DFT results

| Formula | Space group | System | Functional | Remark | Density of states within about 0.4 eV of the Fermi level [states/eV per atom] |
|---|---|---|---|---|---|
| Ta₃Pb | Pm-3n, #223 | Nb replacing Ta, substitution level 1/24 | r²SCAN | doubtful | 0.818 |